NbRh (P21/m), (001) surface, 9.7 Å film; HSE06 (remark: doubtful: it includes the strain energy of another functional's geometry); surface energy per unit area: 2.33 J/m^2